First-principles data

[r²SCAN molecular dynamics] O/Ge(100) at a coverage of 0.8 nm⁻² (substrate initially bare with p(2×2) buckled dimers), recoil ejection of O from the surface, outermost surface O, 2-fold coordinated to Ge, one run after a 7.036 eV kick straight out along the normal, lateral cell area 1.28 nm², 0 K: rise of the O (at 82.37 fs) = 3.52 Å
[rev-vdW-DF2] elementary step CH₃C(O)CHC(CH₂)O* + * → CH₂C(O)CHC(CH₂)O* + H* on Rh(100) (remark: this method missed its lab check): activation barrier from the adsorbed reactant = 0.26 eV
[RPBE ΔSCF on r²SCAN+rVV10 geometries] Mo(110)-(2×1) with 0.5 ML of O in threefold hollow sites, C atom (bonded to 2 H, N and C; one of 4 alike) of intact adsorbed Hf(NEtMe)4, 0.55 nm⁻² coverage (remark: its lab check passed, but had no case like this; at best metastable, as a reacted form is lower): core-level C 1s binding energy (from the Fermi level, calibrated to one measured line) = 284.87 eV
[PBEsol] polar orthorhombic (Pca21) Hf0.5Zr0.5O2 with Lu on 6.25% of the cation sites and compensating vacancies on 1.56% of the O sites, (001) film at +2% biaxial strain, one quasi-random Hf15Zr15Lu2O63 cell, uniform polarization reversal with oxygen crossing the cation planes, through Pbcm (remark: not checked against measurements): switching barrier = 156.4 meV per formula unit, energy of the reversed state relative to the start, with the dopants left in place = 3.5 meV per formula unit, spontaneous polarization (half the charge switched along c) = 68.4 μC/cm²
[HSE06] baddeleyite-type hafnium oxide, barium–fluorine complex (Ba_Hf–Fᵢ), charge 0, spin 1/2, about C1 symmetry, nucleus: Ba with 1 F at 2.40 Å and 7 O at 2.41 to 2.70 Å, part of the defect, 2.43 Å from the atom with the most spin (remark: a lower, rearranged state exists; the isotropic part lacks core polarization): principal ¹³⁷Ba hyperfine value (smallest in size) = 40.8 MHz, principal ¹³⁷Ba hyperfine value (middle in size) = 41.4 MHz, principal ¹³⁷Ba hyperfine value (largest in size) = 200 MHz
[DD-PBE0 on HSE06 geometries] 4H-silicon carbide (#186), defect pair of a sulfur substitutional on carbon and a vanadium substitutional on silicon, 4H polytype, charge 0, spin 3/2, on the quasi-cubic site of C and the quasi-cubic site of Si, about Cs symmetry, nucleus: Si with 4 C at 1.82 to 1.91 Å, 3.14 Å from the atom with the most spin, mean of 2 alike (remark: the isotropic part lacks core polarization): isotropic ²⁹Si hyperfine coupling a = -27.2 MHz, axial ²⁹Si hyperfine coupling b (A∥ = a + 2b) = -0.73 MHz
[binary-encounter-Bethe (BEB) theory on G0W0 levels//ωB97X-D3(BJ)] gaseous Pt(PMe3), name: (trimethylphosphine)platinum (remark: not checked against measurements): peak total electron-impact ionization cross section = 24.0 Å², electron energy at the peak of the ionization cross section = 65 eV
[rev-vdW-DF2] reaction Cu(hfac)(cod)* → Cu(cyclo[CH₂CH₂CHCHCH₂CHCHCH])(hfac)* + H* on Al-terminated θ-CuAl₂(001) precovered with 1.6 CH₃CH(CH₂)CH₃ per nm², 1.83 nm² cell, cod: 1,5-cyclooctadiene, hfac: hexafluoroacetylacetonate (remark: this method missed its lab check on clean surfaces' barriers; the layer has a lower arrangement that the search missed; the clean surface's value is doubtful; it binds differently on the clean surface): energy of the transition state less that on the clean surface, both relative to the gas = -0.11 eV
[r2SCAN] amorphous In-Ga-Zn oxide (In:Ga:Zn = 2:3:1), O atom (bonded to 2 In, 1 Ga and 1 Zn at 1.85 to 2.36 Å), defect-free, quenched sample 3 (remark: such values missed their lab check; a learned potential made the glass): quadrupole coupling C_Q of ¹⁷O = 4.04 MHz, field-gradient asymmetry η = 0.78
[harmonic transition-state theory on r²SCAN+rVV10//rev-vdW-DF2] dissociation of adsorbed BHOC(CH₃)(CHC(CH₃)(O)) into acac* and BH* on Pt(111), acac: acetylacetonate (remark: the same calculation in rev-vdW-DF2 missed its lab check on barriers): log10 of the forward rate constant in s⁻¹ (200 °C) = 2.1, log10 of the forward rate constant in s⁻¹ (300 °C) = 4.0, log10 of the forward rate constant in s⁻¹ (400 °C) = 5.3, log10 of the backward rate constant in s⁻¹ (300 °C, per site at unit coverages) = 7.4
[LC-ωPBE-D3(BJ)/SMD//B3LYP-D4] the aqueous cleavage of the Si-O bond of Si(NH2)(OH)2-OSiH3 (a cluster model of silicon oxynitride) by water (helped by NH3), 3 further explicit waters, etchant at 1 mol/L, associative path (remark: this method missed its lab check; the change with temperature is unreliable; probably overstates the barrier, as another protonated group would leave first): log10 of the Eyring rate per bond in s⁻¹ (80 °C, 1 mol/L of etchant) = 3.0
[optB88-vdW on rev-vdW-DF2 geometries] adsorbate-free NiAl(110), ordered monolayer of the phosphonic acid C18H39O3P (R-PO(OH)2 → RPO3H* + ½ H2, R = octadecyl) (remark: this kind of calculation missed its lab check): packing density with the lowest energy per molecule (out of 3.46 and 4.33) = 4.33 molecules/nm²
[PBE0-D3(BJ)/SMD//B3LYP-D4] aqueous cleavage of the Ge-Si bond of Ge(OH)2-Si on an edge of a ten-atom cage cut from silicon and capped with H, as on a (100) face, with Si elsewhere (a cluster model of SiGe) by water, microsolvated by 3 additional waters, in pure water, associative channel, not the lowest located (remark: this method missed its lab check; ωB97M-V's barriers for Ge and SiGe are far above those from measured etch rates): Gibbs energy barrier at 25 °C (largest rise from the reactants or any minimum reached first) = 131.1 kJ/mol
[rev-vdW-DF2] single B-for-Zr substitution 1.1 Å under the terminating Si plane of ZrSi₂(021), c shortest, b longest axis, B relaxes away from the substitutional position (remark: metastable, as a structure with a displaced host atom lies over 1 eV lower): distance from B to the nearest Zr = 2.45 Å
[HSE06//r²SCAN+rVV10] SrO-terminated tetragonal SrTiO₃(001), initially bare, with 0.8 O per nm² each replaced by 2 F, removal of one surface atom as SrF2(g), 1.21 nm² supercell (remark: not checked against measurements; an upper bound): removal energy (at the easiest site found, with any ligands taken from the surface) = 4.91 eV
[r²SCAN on HSE06 geometries] gallium nitride, manganese substitutional on gallium (Mn_Ga), charge +1, spin 3/2, about Cs symmetry, nucleus: Ga with 4 N at 1.93 to 1.95 Å, 3.23 Å from the atom with the most spin, mean of 2 alike: quadrupole coupling eQVzz/h of ⁶⁹Ga = 7.15 MHz, net spin on the atom (in its Voronoi cell) = 0.015 electrons
[HSE06 on r²SCAN geometries] amorphous mixed oxide of indium, gallium and zinc in the atomic proportions 5:1:6, O atom (bonded to 1 In and 3 Zn; to 2 In and 2 Zn without the defect; 1.55 Å from the defect) at an O vacancy with one H 3.3 Å away (charge -1; as H on metal; the missing O was bonded to 2 In and 2 Zn; the metals nearest to the vacant site are In at 1.6 Å, Zn at 1.8 Å, Zn at 2.0 Å, Zn at 2.3 Å and Zn at 3.6 Å) (remark: such values missed their lab check; a learned potential made the glass; it may ionize in a larger cell; metals trap two of the electrons, and in HSE06 such forms are almost never as stable as charge +1): quadrupole coupling C_Q of ¹⁷O = -2.24 MHz
[r2SCAN] zircon-type hafnium silicate, aluminum–nitrogen complex (Al_Si–N_O), charge +3, C1 symmetry, local vibrational mode: the only one, mainly a stretch of O-N (remark: its lab check passed, but had no case like this): isotope shift of the harmonic wavenumber (¹⁵N in place of ¹⁴N at the defect's N) = -32.6 cm-1, isotope shift of the harmonic wavenumber (¹⁸O in place of ¹⁶O at an O 1.17 Å from the defect's N) = -46.2 cm-1
[r²SCAN ΔSCF on r²SCAN+rVV10 geometries] bare β-Ga2O3(010), surface Ga atom (bonded to 3 O, and to F of the adsorbate; 0.1 Å below the adsorbate-free surface's top heavy atom; one of 2 alike) beside reacted WF6 (split into F5W (on Ga and O) and F (on Ga)), coverage 0.73 per nm² (remark: its lab check passed, but had no case like this; the surface is metastable, as it has a lower form; other products may be lower): core-level Ga 2p3/2 binding-energy shift (relative to the substrate's own line) = 0.09 eV, initial-state part of the Ga 2p3/2 shift (relative to the substrate's own line) = -0.12 eV, final-state (screening) part of the Ga 2p3/2 shift (relative to the substrate's own line) = 0.21 eV
[PBEsol] orthorhombic palladium monosilicide (#62), isostructural with MnP, axes chosen so that b < a < c, pulled parallel to [010], only the axial stress nonzero (remark: past the first instability in r2SCAN): true tensile stress (at 15% tensile strain) = 12.8 GPa, true tensile stress (at 17.5% tensile strain) = 13.3 GPa, true tensile stress (at 20% tensile strain) = 12.9 GPa
[rev-vdW-DF2] bare Ta(110) surface, ordered monolayer of the thiol C11H25NS (R-SH → RS* + ½ H2, R = 11-aminoundecyl), grafting density 3.72 molecules/nm², 2 per simulation cell (remark: this kind of calculation missed its lab check; such tilts were far too large): mean tilt of the tails from the surface normal = 48.5 degrees
[optB86b-vdW] bilayer of GaSe-type Ga2SSe (Se-Ga-Ga-S from the bottom) on GaSe in AbbA CaaC stacking, anion positions in capital letters, lowest plane first, strained to remove the lattice mismatch (remark: not checked against measurements): electrostatic potential step (vacuum above minus below) = -240.3 mV, interlayer shear mode of rigid layers = 13.7 cm-1, interlayer breathing mode of rigid layers = 25.9 cm-1
[HSE06] h-boron nitride, magnesium–hydrogen complex (Mg_B–Hᵢ), at the measured lattice, charge -1, spin 1/2, about Cs symmetry, nucleus: N with 1 H at 1.02 Å, 2 B at 1.44 Å and 1 Mg at 2.17 Å, 3.69 Å from the atom with the most spin (remark: this charge is never the stable one): principal ¹⁴N hyperfine value (smallest in size) = 6.90 MHz, principal ¹⁴N hyperfine value (middle in size) = 6.91 MHz, principal ¹⁴N hyperfine value (largest in size) = 11.4 MHz, core-polarization part of the isotropic ¹⁴N hyperfine coupling = -1.21 MHz
[HISS] β-Si3N4 (P63/m), Si on N's site next to interstitial H, on the N site with 3 Si neighbours at a mean 1.74 Å, net spin 1 μB at charge +1 and 0 μB at charge 0 (remark: one charge is never the lowest (negative U)): mass-weighted displacement ΔQ between the charge states (+1/0) = 2.69 amu^½ Å, largest displacement of an atom between the charge states (+1/0) = 0.38 Å
[HSE06 on r²SCAN geometries] an extra Fe atom in amorphous HfO2, charge 0, mean over cells' lowest sites (remark: not checked against measurements; a learned potential made the glass; charge or spin leaves the guest in some cells; the glass settled further in some cells; this method may prefer other sites): solution energy (against a free Fe atom) = -1.28 eV
[LAK on r²SCAN geometries] amorphous indium-zinc oxide (1:2 In:Zn), O atom (of a hydroxyl; neighbours Zn at 2.11 Å (which has 5 O), Zn at 2.13 Å (4 O), In at 2.32 Å (5 O); H at 0.989 Å; 0.99 Å from the defect) at interstitial H (charge +1; as a hydroxyl; nearest metals Zn at 2.4 Å, Zn at 2.5 Å, Zn at 2.6 Å, In at 2.7 Å and Zn at 3.0 Å) (remark: such values missed their lab check; a learned potential made the glass): quadrupole coupling C_Q of ¹⁷O = -4.79 MHz, field-gradient asymmetry η = 0.68
[HSE06] bixbyite indium oxide (#206), cobalt substitutional on indium (Co_In), charge -1, spin 3/2, on the In site with 6 O at a mean 2.19 Å, about C2 symmetry, nucleus: In with 6 O at 2.11 to 2.25 Å, 3.83 Å from the atom with the most spin, mean of 2 alike (remark: rough, as it's sensitive to the k-mesh; the isotropic part lacks core polarization): principal ¹¹⁵In hyperfine value (smallest in size) = 7.15 MHz, principal ¹¹⁵In hyperfine value (middle in size) = 7.56 MHz, principal ¹¹⁵In hyperfine value (largest in size) = 8.85 MHz
[r²SCAN+rVV10] HfO₂ (polar orthorhombic, No. 29) doped with Ca and Nb on 3.12% and 6.25% of the cation sites respectively, zero stress, single Hf₂₉Nb₂CaO₆₄ SQS, homogeneous polarization switching via Pbcm, O ions crossing the cation planes: mean travel of the anions relative to the cations = 0.687 Å, effective charge of an anion over its travel = -2.03 e
[optB88-vdW on rev-vdW-DF2 geometries] bare RuAl(110), ordered monolayer of the alkyne C14H26 (R-C≡CH → RCC* + ½ H2, R = dodecyl), 3.99 molecules per nm², 1 per cell (remark: this kind of calculation missed its lab check; r2SCAN+rVV10's magnetism here may be an artefact; such changes were mostly too negative; noisy by about 0.05 eV): change in work function on coating = -0.70 eV
[r2SCAN] m-zirconia, chlorine–fluorine complex (Cl_O–F_O), q = 0, 3-fold coordinated O site, host O–Zr bond lengths 2.05–2.16 Å: Bader charge of Zr (one atom 3.0 Å from the defect's centre, the lower in value of 2 sorts there) = 2.60 e, Bader charge of Zr (one atom 3.0 Å from the defect's centre, the higher in value of 2 sorts there) = 2.66 e, Bader charge of O (one atom 3.3 Å from the defect's centre) = -1.30 e, Bader charge of O (one atom 3.5 Å from the defect's centre) = -1.30 e, Bader charge of O (one atom 3.7 Å from the defect's centre, the lower in value of 2 sorts there) = -1.36 e, Bader charge of O (one atom 3.7 Å from the defect's centre, the higher in value of 2 sorts there) = -1.30 e
[PBEsol ΔSCF on r²SCAN geometries] orthorhombic Hf₀.₅Zr₀.₅O₂ MIM structure (W(001) electrodes, O excess of 6.0 atoms/nm²), W atom (bonded to 2 O at 2.08 to 2.09 Å and 7 W at 2.66 to 3.47 Å; 2.8 Å from the defect's centre; in the electrode's outer plane that the polarization points towards) at F on O's site (2.4 Å into the orthorhombic Hf0.5Zr0.5O2 from the electrode's outer plane that the polarization points towards) in a stack (remark: atoms' shifts narrowly missed their lab check; one small model of the interface; the stack has a lower, rebuilt form): core-level W 4f binding-energy shift (relative to the same atom without the defect) = -0.14 eV, initial-state part of the W 4f shift (relative to the same atom without the defect) = -0.12 eV, final-state (screening) part of the W 4f shift (relative to the same atom without the defect) = -0.02 eV
[RPBE//rev-vdW-DF2] SiHCl₃ on dmap-precovered Ni/Si-terminated NiSi(111) (1.9 dmap/nm²), 1.54 nm² cell, dmap: 1-dimethylamino-2-propoxide (remark: the same calculation in rev-vdW-DF2 missed its lab check on clean surfaces; the layer has a lower arrangement that the search missed; the clean surface's cell may differ in width): change in adsorption energy from the clean surface (positive if weaker) = 0.07 eV